DFT results

Crystal & Functional & Formation energy referenced to the atom in crystalline Si [eV] & Energy after the jump minus energy before [eV] \\
\hline
Ge migration along the O–Si⁴⁺–O path in a-SiO2 containing an oxygen vacancy under +1.0% strain (around site 126, Si–O–Si angles 162° and 131°) & PET-MAD (a learned potential) & 3.34 & -1.31 \\
Si migration along O-Si⁴⁺-O at the Si(001)/SiO2 interface (model A, around site 1, Si-O-Si angles 118° and 132°) & r2SCAN (CP2K, relaxed) & 4.69 & -0.953 \\